According to RPBE, the (001) surface of Ni3ZnB2 in C2/m has a RPBE-calculated hydrogen adsorption energy ΔE_H* of -0.01 eV.